Task: estimate the DFT-PBEsol result for the band of the O-H stretch of OH bonded to Si (2 modes per cell) at the reacting site before the step O-H* + RuCp2 → O-Ru(C5H5)* + CpH on α-cristobalite SiO2(101) with 4.9 single silanols per nm² (1.6 nm² cell).
Answer: average length of the bonds undergoing the stretching vibration 0.979 Å

Task: estimate the r2SCAN+rVV10 result for the band of the Ge-C stretch of CH3 bonded to Ge (one mode per cell) at the reacting site after the step SiH3CH3(g) → SiH3* + CH3* (at neighbouring atoms of two dimers in one row (bare Ge and bare Ge)) on otherwise H-covered Si(001)-2×1 (2.4 nm² cell) (remark: the product may have lower forms).
Answer: average length of the bonds undergoing the stretching vibration 1.970 Å and Cartesian harmonic force constant k coupling the two atoms along their bond 11.4 eV/Å²